Simulation summary

Crystal; System; Functional; Remark; Result
amorphous In-Ga-Zn oxide (In:Ga:Zn = 3:1:1); "In atom (bonded to 5 O; 3.22 Å from the defect) at an O vacancy holding one H (charge -1; as H on metal; the missing O was bonded to 2 In and 1 Zn; nearest metals In at 1.6 Å, In at 2.1 Å, In at 2.2 Å, Zn at 2.6 Å and Zn at 3.1 Å)"; HSE06 on r²SCAN geometries; "such values missed their lab check, which had only other elements; a learned potential made the glass; it may ionize in a larger cell; metals trap two of the electrons, and in HSE06 such forms are almost never as stable as charge +1"; quadrupole coupling C_Q of ¹¹⁵In -336 MHz
amorphous InGaZnO_x (In/Ga/Zn molar ratio 1/1/2); "In atom (bonded to 6 O; 2.83 Å from the defect) at interstitial H (charge +1; as a hydroxyl; nearest metals Zn at 2.3 Å, Zn at 2.6 Å, Zn at 2.6 Å, In at 2.7 Å and In at 2.8 Å)"; HSE06 on r²SCAN geometries; "such values missed their lab check, which had only other elements; a learned potential made the glass"; quadrupole coupling C_Q of ¹¹⁵In 250 MHz
amorphous In-Ga oxide (In:Ga = 3:1); "In atom (bonded to 5 O; to 6 O without the defect; 2.45 Å from the defect) at an O vacancy (charge 0; the missing O was bonded to 3 In and 1 Ga; nearest metals Ga at 1.6 Å, In at 1.9 Å, In at 2.4 Å, In at 2.5 Å and In at 3.7 Å)"; HSE06 on r²SCAN geometries; "such values missed their lab check, which had only other elements; a learned potential made the glass"; quadrupole coupling C_Q of ¹¹⁵In 312 MHz
a-InGaZnO4 cooled at a rate of 270 × 10¹² K/s; "In atom (bonded to 5 O; to 6 O without the defect; 2.43 Å from the defect) at an O vacancy (charge 0; the missing O was bonded to 1 In, 1 Ga and 1 Zn; nearest metals Ga at 1.6 Å, In at 2.4 Å, Zn at 2.5 Å, Zn at 2.8 Å and In at 3.0 Å)"; HSE06 on r²SCAN geometries; "such values missed their lab check, which had only other elements; a learned potential made the glass; it may ionize in a larger cell; the sign means little, as η is near 1"; quadrupole coupling C_Q of ¹¹⁵In 295 MHz
amorphous In-Ga-Zn oxide (In:Ga:Zn = 4:1:1); "In atom (with a share of the trapped electrons; neighbours O at 2.10, 2.16, 2.23 and 2.34 Å; nearest metal In at 2.74 Å; 4.59 Å from the defect) at interstitial H (charge -1; as a hydroxyl; nearest metals Ga at 2.5 Å, In at 2.6 Å, In at 2.7 Å, Ga at 2.8 Å and In at 3.1 Å)"; LAK on r²SCAN geometries; "such values missed their lab check, which had only other elements; a learned potential made the glass; metals trap two of the electrons, and in HSE06 such forms are almost never as stable as charge +1; includes a lasting rearrangement of the glass; the sign means little, as η is near 1"; "quadrupole coupling C_Q of ¹¹⁵In -272 MHz; field-gradient asymmetry η 0.97"
amorphous InGaZnO_x (In/Ga/Zn molar ratio 5/1/3); "In atom (bonded to 6 O; 3.34 Å from the defect) at interstitial H (charge -1; as H on metal; nearest metals Zn at 1.7 Å, Zn at 1.8 Å, Zn at 1.9 Å, In at 3.3 Å and In at 3.3 Å)"; HSE06 on r²SCAN geometries; "such values missed their lab check, which had only other elements; a learned potential made the glass; usually not the lowest form at this charge"; quadrupole coupling C_Q of ¹¹⁵In 140 MHz
amorphous In-Ga mixed oxide with a molar In-to-Ga ratio of 2:1; "In atom (bonded to 6 O; 3.57 Å from the defect) at interstitial H (charge +1; as a hydroxyl; nearest metals Ga at 2.5 Å, Ga at 2.6 Å, Ga at 2.6 Å, In at 2.8 Å and In at 2.9 Å)"; HSE06 on r²SCAN geometries; "such values missed their lab check, which had only other elements; a learned potential made the glass; the sign means little, as η is near 1"; quadrupole coupling C_Q of ¹¹⁵In -253 MHz
amorphous In-Zn oxide (In:Zn = 5:1); "In atom (bonded to 5 O; to 6 O without the defect; 2.76 Å from the defect) at an O vacancy holding one H (charge +1; as H on metal; the missing O was bonded to 4 In and 1 Zn; nearest metals Zn at 1.9 Å, In at 2.4 Å, In at 2.6 Å, In at 2.8 Å and In at 2.8 Å)"; HSE06 on r²SCAN geometries; "such values missed their lab check, which had only other elements; a learned potential made the glass"; quadrupole coupling C_Q of ¹¹⁵In 229 MHz
amorphous In-Ga-Zn oxide (In:Ga:Zn = 4:2:3); "In atom (bonded to 6 O; 3.80 Å from the defect) at an O vacancy holding one H (charge +1; as H on metal; the missing O was bonded to 2 In and 1 Zn; nearest metals In at 2.0 Å, Zn at 2.1 Å, In at 2.1 Å, Ga at 3.5 Å and In at 3.5 Å)"; HSE06 on r²SCAN geometries; "such values missed their lab check, which had only other elements; a learned potential made the glass"; quadrupole coupling C_Q of ¹¹⁵In -113 MHz
amorphous In-Ga-Zn oxide (In:Ga:Zn = 1:2:1); "In atom (bonded to 6 O; 2.95 Å from the defect) at interstitial H (charge -1; as a hydroxyl; nearest metals Zn at 2.3 Å, Ga at 2.4 Å, Zn at 2.9 Å, In at 2.9 Å and Ga at 3.0 Å)"; r2SCAN; "such values missed their lab check, which had only other elements; a learned potential made the glass; metals trap two of the electrons, and in HSE06 such forms are almost never as stable as charge +1; includes a lasting rearrangement of the glass"; "quadrupole coupling C_Q of ¹¹⁵In -165 MHz; field-gradient asymmetry η 0.81"
amorphous InGaZnO_x (In/Ga/Zn molar ratio 2/2/1); In atom (bonded to 5 O at 2.07 to 2.29 Å), undefected host, quenched structure no. 2; LAK on r²SCAN geometries; "such values missed their lab check, which had only other elements; a learned potential made the glass"; quadrupole coupling C_Q of ¹¹⁵In -216 MHz
glassy In2O3; "In atom (bonded to 4 O; 2.77 Å from the defect) at an O vacancy (charge +2; the missing O was bonded to 3 In; nearest metals In at 2.4 Å, In at 2.6 Å, In at 2.8 Å, In at 3.8 Å and In at 3.9 Å)"; r2SCAN; "such values missed their lab check, which had only other elements; a learned potential made the glass"; "quadrupole coupling C_Q of ¹¹⁵In 409 MHz; field-gradient asymmetry η 0.54"
amorphous In-Ga-Zn oxide (In:Ga:Zn = 1:3:6); "In atom (bonded to 5 O; 2.79 Å from the defect) at interstitial H (charge +1; as a hydroxyl; nearest metals Zn at 2.5 Å, In at 2.5 Å, Zn at 2.8 Å, In at 2.8 Å and Zn at 2.8 Å)"; LAK on r²SCAN geometries; "such values missed their lab check, which had only other elements; a learned potential made the glass"; quadrupole coupling C_Q of ¹¹⁵In 134 MHz
amorphous InGaZnO_x (In/Ga/Zn molar ratio 2/1/1); In atom (bonded to 6 O at 2.03 to 2.40 Å), undefected host, quenched structure no. 4; HSE06 on r²SCAN geometries; "such values missed their lab check, which had only other elements; a learned potential made the glass"; quadrupole coupling C_Q of ¹¹⁵In 318 MHz
amorphous InGaZnO_x (In/Ga/Zn molar ratio 10/1/1); "In atom (with a share of the trapped electrons; neighbours O at 2.11, 2.15, 2.16 and 2.16 Å; nearest metal In at 3.05 Å; 1.97 Å from the defect) at an O vacancy (charge 0; the missing O was bonded to 4 In; nearest metals In at 2.0 Å, In at 2.0 Å, In at 2.5 Å, In at 3.0 Å and Zn at 3.4 Å)"; LAK on r²SCAN geometries; "such values missed their lab check, which had only other elements; a learned potential made the glass; it may ionize in a larger cell"; "quadrupole coupling C_Q of ¹¹⁵In -173 MHz; field-gradient asymmetry η 0.71"
amorphous In-Ga-Zn oxide (In:Ga:Zn = 5:1:6); "In atom (bonded to 5 O; 3.91 Å from the defect) at an O vacancy holding one H (charge +1; as H on metal; the missing O was bonded to 2 In and 2 Zn; nearest metals Zn at 1.9 Å, In at 2.0 Å, In at 2.2 Å, Zn at 2.4 Å and Zn at 3.0 Å)"; r2SCAN; "such values missed their lab check, which had only other elements; a learned potential made the glass"; "quadrupole coupling C_Q of ¹¹⁵In -317 MHz; field-gradient asymmetry η 0.58"
amorphous In-Zn mixed oxide with a molar In-to-Zn ratio of 1:1; "In atom (bonded to 6 O; 3.94 Å from the defect) at an O vacancy (charge 0; the missing O was bonded to 2 In and 3 Zn; nearest metals Zn at 1.7 Å, In at 2.0 Å, Zn at 2.2 Å, Zn at 2.6 Å and In at 2.6 Å)"; r2SCAN; "such values missed their lab check, which had only other elements; a learned potential made the glass"; "quadrupole coupling C_Q of ¹¹⁵In 136 MHz; field-gradient asymmetry η 0.60"
amorphous In-Ga-Zn oxide (In:Ga:Zn = 3:1:2); In atom (bonded to 5 O at 2.09 to 2.36 Å), defect-free, quenched sample 4; r2SCAN; "such values missed their lab check, which had only other elements; a learned potential made the glass"; "quadrupole coupling C_Q of ¹¹⁵In -239 MHz; field-gradient asymmetry η 0.11"
amorphous InGaZnO_x (In/Ga/Zn molar ratio 3/2/1); "In atom (bonded to 5 O; to 6 O without the defect; 3.33 Å from the defect) at interstitial H (charge -1; as a hydroxyl; nearest metals Zn at 2.5 Å, Ga at 2.5 Å, In at 2.7 Å, In at 2.8 Å and Ga at 3.0 Å)"; r2SCAN; "such values missed their lab check, which had only other elements; a learned potential made the glass; metals trap two of the electrons, and in HSE06 such forms are almost never as stable as charge +1"; "quadrupole coupling C_Q of ¹¹⁵In 335 MHz; field-gradient asymmetry η 0.79"
amorphous InGaZnO_x (In/Ga/Zn molar ratio 2/1/2); "In atom (bonded to 5 O; 3.50 Å from the defect) at an O vacancy holding one H (charge +1; as H on metal; the missing O was bonded to 2 In, 1 Ga and 1 Zn; nearest metals Zn at 1.9 Å, In at 2.2 Å, Ga at 2.4 Å, In at 2.6 Å and Zn at 3.1 Å)"; HSE06 on r²SCAN geometries; "such values missed their lab check, which had only other elements; a learned potential made the glass"; quadrupole coupling C_Q of ¹¹⁵In 312 MHz